| crystal | symmetry | theory | static dielectric constant ε0 |
|---|---|---|---|
| KMg2Cd2As3 | P-4m2 | DFT-r2SCAN | 19.3 |